Computed values

Compound	System	Theory	Remark	Result
C at the Cu(111)/W(110) coincidence interface	one solute atom per 1.11 nm², with W strained -0.3% and -2.3% to fit a 10:8 surface-cell match at 5.3° rotation	r²SCAN	not checked against measurements; an idealized interface, with no sites tried inside the W; the conductor would break within itself first	free-surface segregation energy from an interstitial site in bulk Cu (negative if bound) (solute on the W fracture surface) -2.93 eV
non-crystalline Nb₂O₅	reaction Nb-O + CH3OH → Nb-OCH3 + H-O of one molecule with one Nb-O bond, state: product, site: one 3.39 Å bond selected for low TS energy, attacked Nb neighbours: 5 O, leaving O neighbours: 2 Nb, angles to the bond at O: 113°, 134°	r²SCAN+rVV10	a learned potential made the glass; other bonds change too; the attacked bond doesn't fully break	Bader effective charge of the Nb being attacked 2.78 e; net atomic charge of the leaving O from Bader analysis -1.25 e; Bader charge of the oxygen from the molecule -1.22 e; net atomic charge of the transferred H from Bader analysis 0.65 e